Calculations on Sb2AsO2 (space group C2/m) with HSE06+D3(BJ) yield a theoretical direct gap E_g,dir of 0.784 eV.
With r2SCAN meta-GGA, we obtain for ZnAl3AsSe4 (space group P1) a ΔH_f of -0.91 eV per atom.